With HSE06 + SOC, we obtain for electrons in ordered Mg0.8Cd0.2S (space group P3m1) a S at carrier concentration 1e+18 cm⁻³ and T = 300 K of -352 uV/K, a S at carrier concentration 1e+19 cm⁻³ and T = 300 K of -157 uV/K and a S at carrier concentration 1e+20 cm⁻³ and T = 300 K of -24 uV/K.